Crystal  System  Functional  Remark  Core-level O 1s binding-energy shift (relative to its element's mean in the defect-free film) [eV]
non-crystalline InGaZnO$_{4}$  O atom (of a hydroxyl; neighbours Ga at 2.01 Å (which has 5 O), In at 2.18 Å (4 O); H at 0.986 Å; 0.99 Å from the defect) at interstitial H (charge -1; as a hydroxyl; nearest metals Zn at 2.3 Å, Ga at 2.3 Å, In at 2.6 Å, Ga at 2.7 Å and Ga at 3.2 Å)  HSE06 ΔSCF on r²SCAN geometries  a learned potential made the glass; it may ionize in a larger cell; metals trap two of the electrons, and in HSE06 such forms are almost never as stable as charge +1; includes a lasting rearrangement of the glass; without the cell's charged background, about 0.2 eV higher per unit of positive charge  0.88